Simulation summary

r²SCAN gives Cu$_{3}$Fe$_{4}$Pt$_{2}$ (Imm2, No. 44) (lattice fixed to that of Fe$_{4}$Pd$_{3}$Pt$_{2}$) an average nearest-neighbour interatomic distance of 2.581 Å and an average of the 12 shortest interatomic distances from the Cu site of 2.710 Å.